Computed values

crystal, system, theory, remark, ¹⁷O quadrupole coupling constant (C_Q) [MHz]
a-InGaZnO4 (cooling rate 270 K/ps), "O atom (bonded to 1 In and 3 Zn; 3.16 Å from the defect) at interstitial H (charge -1; as a hydroxyl; nearest metals Zn at 2.4 Å, Zn at 2.5 Å, Ga at 2.5 Å, Zn at 2.9 Å and Zn at 3.1 Å)", HSE06 on r²SCAN geometries, "such values missed their lab check; a learned potential made the glass; metals trap two of the electrons, and in HSE06 such forms are almost never as stable as charge +1; the sign means little, as η is near 1", -1.34